DFT results

Formula & Space group & System & Theory & Maximum first-shell Be–neighbour separation r_max [Å] & Mean transverse normal strain [%] \\
\hline
Be2Zn3CdSe2Te4 & C2 & -2% uniaxial strain along [100] & hybrid DFT (HSE06) & 2.464 & 0.693 \\